According to HSE06, an H atom in an interstitial position near the boundary between orthorhombic Hf0.5Zr0.5O2(100) and amorphous SiO2 (o-Hf0.5Zr0.5O2, d = 6.2 Å from interface 2, coordinated by 1 O for q = +1 and by 1 Hf + 1 Zr for q = -1) (remark: one site in one model; shallow levels aren't counted; its depth differs with its charge) has a preferred charge state with E_F at the top of the valence band of orthorhombic Hf0.5Zr0.5O2 of 1 e and a stable charge state (E_F at CBM of orthorhombic Hf0.5Zr0.5O2) of -1 e.